amorphous Al68Ti20Si12 oxide; r2SCAN+rVV10 (remark: a learned potential made the glass); harmonic lattice specific heat CV at 500 K: 0.955 kJ/(kg K); harmonic lattice specific heat CV at 600 K: 1.01 kJ/(kg K)
a-Ta₂O₅-WO₃-BaO-TiO₂ (molar ratio 19.8:37.1:22.8:20.4); r2SCAN+rVV10 (remark: a learned potential made the glass); harmonic lattice specific heat CV at 500 K: 0.383 kJ/(kg K); harmonic lattice specific heat CV at 600 K: 0.397 kJ/(kg K)
a-C₃₄N₂₄Si₄₂ (2.856 g/cm3); DFT (r2SCAN) (remark: a learned potential made the glass); static relative permittivity εr: 10.887
a-Hf₁₆.₆₇O₆₆.₆₇Si₁₆.₆₇, Pb dopant on a Hf site (Pb_Hf), ⟨…⟩ over sites; hybrid DFT (HSE06) (remark: this method failed its lab check; a learned potential made the glass; the carrier often lies away from the defect); trap level Et − Ev (+1/0): 0.73 eV; trap depth Ec − Et (+1/0): 5.21 eV
a-In₂O₃-SiO₂-SnO₂-Ga₂O₃ (molar ratio 23.6:40.5:24.3:11.5); r2SCAN with HSE06's shift (remark: a learned potential made the glass); calculated Tauc bandgap Eg: 3.237 eV; n (λ = 633 nm): 1.847
amorphous Si77N18C5 at 2.630 g/cm³; r2SCAN+rVV10 (remark: a learned potential made the glass); harmonic lattice specific heat CV at 100 K: 0.257 kJ/(kg K); harmonic lattice specific heat CV at 150 K: 0.421 kJ/(kg K); harmonic lattice specific heat CV at 200 K: 0.551 kJ/(kg K); harmonic lattice specific heat CV at 250 K: 0.649 kJ/(kg K); harmonic lattice specific heat CV at 300 K: 0.722 kJ/(kg K); harmonic lattice specific heat CV at 400 K: 0.818 kJ/(kg K)
a-B₀.₆₇N₀.₀₉H₀.₂₄ (1.426 g/cm3); r2SCAN+rVV10 (remark: a learned potential made the glass); average Born dynamical charge of boron: 0.32 e; average Born dynamical charge of hydrogen: -0.13 e; average Born dynamical charge of nitrogen: -1.97 e
a-C₈₄Si₉O₇ (2.307 g/cm3); r2SCAN+rVV10 (remark: a learned potential made the glass); harmonic lattice specific heat CV at 100 K: 0.161 kJ/(kg K); harmonic lattice specific heat CV at 150 K: 0.315 kJ/(kg K); harmonic lattice specific heat CV at 200 K: 0.476 kJ/(kg K); harmonic lattice specific heat CV at 250 K: 0.630 kJ/(kg K); harmonic lattice specific heat CV at 300 K: 0.772 kJ/(kg K); harmonic lattice specific heat CV at 400 K: 1.01 kJ/(kg K)
a-Hf₁₈.₁₈N₁₈.₁₈O₄₅.₄₅Si₁₈.₁₈, O-on-N antisite defect (O_N), ⟨…⟩ over sites; hybrid DFT (HSE06) (remark: this method missed its lab check in oxides; a learned potential made the glass; only 1 of 6 sites gave a value); vertical defect level above Ev, charge state +1 to 0: 3.94 eV; vertical trap depth below the conduction band edge for q = +1 → 0: 0.33 eV; vertical defect level above Ev, charge state 0 to -1: 4.84 eV; vertical trap depth below the conduction band edge for q = 0 → -1: -0.57 eV
a-Se₆₃S₃₂Ge₅; r2SCAN+rVV10 (remark: a learned potential made the glass; this method failed its lab check; its conductivities tend to be low); Allen–Feldman thermal conductivity κAF at 300 K: 0.122 W/mK; thermal diffusivity a (T = 300 K): 0.0947 mm²/s
a-Se₇₇In₁₅Te₈; r2SCAN with HSE06's shift (remark: a learned potential made the glass); n (λ = 1550 nm): 3.088
amorphous As40Ge25Se35; r2SCAN with HSE06's shift (remark: a learned potential made the glass); n (λ = 1550 nm): 3.376
amorphous Hf58La23Si14Al5 oxynitride with 50% N; r2SCAN+rVV10 (remark: a learned potential made the glass); Cahill-Watson-Pohl minimum thermal conductivity at T = 300 K: 0.87 W/mK; high-temperature minimum thermal conductivity (Cahill model): 0.97 W/mK; longitudinal elastic wave speed: 4.86 km/s; transverse sound velocity vt: 2.56 km/s
amorphous Al57Si36Y7 oxide; r2SCAN+rVV10 (remark: a learned potential made the glass); harmonic lattice specific heat CV at 500 K: 0.929 kJ/(kg K); harmonic lattice specific heat CV at 600 K: 0.982 kJ/(kg K)
amorphous Zn49Ge22Hf17Sn12 oxide; r2SCAN+rVV10 (remark: a learned potential made the glass; this method failed its lab check; its conductivities tend to be low); harmonic (Allen-Feldman) thermal conductivity at 100 K: 0.418 W/mK; harmonic (Allen-Feldman) thermal conductivity at 150 K: 0.553 W/mK; harmonic (Allen-Feldman) thermal conductivity at 200 K: 0.646 W/mK; harmonic (Allen-Feldman) thermal conductivity at 250 K: 0.710 W/mK; harmonic (Allen-Feldman) thermal conductivity at 400 K: 0.812 W/mK; harmonic (Allen-Feldman) thermal conductivity at 500 K: 0.842 W/mK
a-Al₂O₃-SiO₂-MgO (molar ratio 39.9:35:25.2); r2SCAN+rVV10 (remark: a learned potential made the glass); average Born dynamical charge of aluminum: 2.75 e; average Born dynamical charge of magnesium: 2.06 e; average Born dynamical charge of oxygen: -1.77 e; average Born dynamical charge of silicon: 3.08 e